formula  space group  case  method  remark  result
bare NiAl(110)  -  O atom (bonded to C, and to Al of the surface) of intact adsorbed acetic acid, coverage 1.08 per nm²  PBEsol ΔSCF on r2SCAN+rVV10 geometries  its lab check passed, but had no case like this; at best metastable, as a reacted form is lower  O 1s binding energy (referenced to the Fermi level, calibrated to one measured line) 532.74 eV
In-Ga-Zn oxide (amorphous, 5:1:6 metal atomic ratio)  -  O atom (bonded to 2 In and 2 Zn; to 2 In and 1 Zn without the defect; 3.62 Å from the defect) at an O vacancy holding one H (charge -1; as H on metal; the missing O was bonded to 1 In, 1 Ga and 2 Zn; nearest metals Zn at 2.0 Å, In at 2.1 Å, Zn at 2.3 Å, Ga at 2.4 Å and Zn at 2.9 Å)  DFT-r2SCAN  not checked against measurements; a learned potential made the glass; it may ionize in a larger cell; metals trap two of the electrons, and in HSE06 such forms are almost never as stable as charge +1; without the cell's charged background, about 0.2 eV higher per unit of positive charge; with the core hole its sign may differ  initial-state O 1s core-level shift (CLS) from the mean O binding energy in the defect-free film 0.02 eV; initial-state O 1s core-level binding energy shift relative to the same atom in the defect-free structure 0.10 eV
the reaction Ir(acac)3* + O* → Ir(CH3C(O)CC(CH3)O)(acac)2* + OH* on Ir(111) precovered with 5.0 O per nm²  -  1.61 nm² cell, acac: acetylacetonate  optB88-vdW//rev-vdW-DF2  the same calculation in rev-vdW-DF2 missed its lab check on clean surfaces' barriers; the barrier may be too high, as the path starts above the reactants' lowest state  reaction barrier referenced to the separately adsorbed reactants 0.85 eV
SiCl₄ adsorbed on aminated monoclinic HfO₂ (001) with surface densities of 3.8 bridging NH₂ and 3.8 bridging OH per nm²  -  intact molecule, surface coverage 0.95 nm^-2  HSE06-D3//r2SCAN+rVV10  not checked against measurements; the surface is metastable, as it has a lower form  E_ads (negative for stable adsorption) -1.60 eV
otherwise clean GaN(11-20)  -  reaction OH* → O* + H* (decomposition of an adsorbed fragment; the group's H moves to a surface N atom that is three or more bonds from its site, and its O atom bonds to a surface Ga atom that is two bonds from its site) at two bonded surface atoms (Ga-OH and N-H), simulation box cross-sectional area: 1.14 nm2  RPBE//r2SCAN+rVV10  not checked against measurements  reaction energy 1.26 eV
SiO₂(101) (α-cristobalite, single SiOH: 4.9 nm⁻²)  -  Hf atom (in C8H22HfN3; bonded to 3 N, and to 2 O of the surface) of the adsorbed product of the step O-Hf(NEt2)3* + NH3 → O-Hf(NH2)(NEt2)2* + HNEt2 (earlier: Hf(NEt2)4 binds at O-H and loses NEt2 as HNEt2), at a coverage of 0.61/nm²  r2SCAN ΔSCF on r2SCAN+rVV10 geometries  its lab check passed, but had no case like this; its calibration, in a metal, may not carry over; the product may have lower forms; less sure for a transition metal in a compound  Hf 4f7/2 core-level binding energy (CLBE, from the surface's pre-adsorption vacuum level, aligned to one measured peak) 20.99 eV
amorphous Ta2O5 with 4.7 OH per nm²  -  MoF6 adsorbed, 1.27 nm² cell  transition-state theory on HSE06-D3(BJ)//r2SCAN+rVV10  not checked against measurements; includes a surface proton's move; one patch of a glass that a learned potential made; the slab has a lower form  molecular desorption activation energy from the local Arrhenius slope at 250 °C 1.49 eV; log10 of the molecular desorption rate constant in s⁻¹ at 150 °C 0.1; log10 of the molecular desorption rate constant in s⁻¹ at 250 °C 3.6; log10 of the molecular desorption rate constant in s⁻¹ at 350 °C 5.9; log10 of the molecular desorption rate constant in s⁻¹ at 450 °C 7.5
In-Ga-Zn oxide (amorphous, 1:3:6 metal atomic ratio)  -  21 Ga atoms, quenched sample no. 4, free of defects  LAK on r2SCAN geometries  such values missed their lab check; a learned potential made the glass  mean abs(C_Q) of Ga-71 over all sites 15.2 MHz; mean gallium-71 quadrupolar coupling magnitude C_Q for the 16 atoms with 4 oxygen nearest neighbours 15.6 MHz; mean gallium-71 quadrupolar coupling magnitude C_Q for the 5 atoms with 5 oxygen nearest neighbours 13.9 MHz
Nb  Im3̄m, cubic  unsupported (110) film with a thickness of 0.47 nm, made, 2-atomic-layer film with current flowing along [11̄1̄] at 300 K  PBEsol on rescaled r2SCAN geometries  not checked against measurements  Sharvin conductance per unit width with E_F shifted by -0.2 eV 9.47 G₀/nm; Sharvin conductance per unit width with E_F shifted by -0.1 eV 10.3 G₀/nm; Sharvin conductance per unit width with E_F shifted by +0.1 eV 9.90 G₀/nm; Sharvin conductance per unit width with E_F shifted by +0.2 eV 9.90 G₀/nm
O vacancy near an interface of the Hf₀.₅Zr₀.₅O₂/SiO₂/Si(001) stack  -  2.6 Å into the amorphous SiO2 from interface 3, the second interface of SiO2 with Hf0.5Zr0.5O2, at a site bonded to 1 Hf + 1 Si  TASK  one site in one model; the same calculation in HSE06 missed its lab check  defect effective U parameter centered on charge state +1 0.11 eV
an O vacancy in a stack of orthorhombic Hf0.5Zr0.5O2 between TiN(111) electrodes with 5.6 more O per nm²  -  3.9 Å from the electrode's outer plane at interface 1, in the orthorhombic Hf0.5Zr0.5O2, at a site bonded to 2 Hf + 1 Zr, 6.3×10¹³ per cm²  DFT-r2SCAN  one site in one model; not checked against measurements  E_f(E_F,electrode) relative to molecular O₂ 6.04 eV; O scavenging energy with the electrode interior taking up this site's O interstitially (negative = energy gain) 7.17 eV; O scavenging energy, site to pre-existing electrode N vacancy (negative if favorable) 1.11 eV; O transfer energy from this site to the nearer interface (negative = favourable) 1.42 eV
dissociation of adsorbed AlF₂ into adsorbed AlF and F on the Al/Ir-terminated IrAl(110) surface  -  -  r2SCAN+rVV10//rev-vdW-DF2  the same calculation in rev-vdW-DF2 missed its lab check  activation barrier relative to the adsorbed reactant 1.14 eV
clean RuAl(110) surface  -  surface Ru atom (bonded to 6 Al and 4 Ru, and to C and Mg of the adsorbate; 0.2 Å above the adsorbate-free surface's top heavy atom; one of 2 alike) beside intact adsorbed MgCp2, at a coverage of 1.00/nm²  PBEsol ΔSCF on r2SCAN+rVV10 geometries  its lab check passed, but had no case like this; partly dissociated, with a bond stretched by over 18%; at best metastable, as a reacted form is lower  ΔBE(Ru 3d5/2) vs. the substrate peak 0.13 eV
wurtzite Al0.75Sc0.25N with La on 16.7% of the cation sites  -  (0001) film at +2% biaxial strain, one quasi-random Al28Sc12La8N48 cell, uniform polarization reversal through the layered hexagonal structure  DFT (LDA)  not checked against measurements  activation barrier for ferroelectric switching 183.8 meV per formula unit; reaction energy of polarization switching, E_final − E_initial, without dopant rearrangement -2.8 meV per formula unit; P_sp (half the switching charge along c) 91.4 μC/cm2
gaseous Hf(MeCp)Me(OMe)  -  name: methoxo(methyl)(methylcyclopentadienyl)hafnium  B2GP-PLYP-D3(BJ)//ωB97X-D3(BJ)  not checked against measurements  vertical ionisation energy (VIE) 5.82 eV; adiabatic IE 5.68 eV; EA (vertical) 0.18 eV
the gas-phase dissociation SnMe3Ph → SnMe3 + Ph  -  -  PBE0-D3(BJ)//ωB97X-D3(BJ)  not checked against measurements  BDE(0 K) 3.30 eV